First-principles data

r2SCAN with half a core hole gives an O atom (neighbours Ga at 1.85 Å (which has 4 O), Zn at 2.03 Å (4 O), Zn at 2.07 Å (4 O), Zn at 2.09 Å (4 O)) in a-InGaZnO4 cooled at a rate of 3 × 10¹² K/s (sample 4, generated by quenching, no defect introduced, smeared by 1 eV, energy axis anchored to the peak position measured for ZnO) (remark: not checked against measurements; a learned potential made the glass) an O K-edge σ_abs at peak 1 of 2 of 1.33 Mb and an O K-edge XANES peak height (absolute cross section, 2nd of 2 peaks) of 1.15 Mb.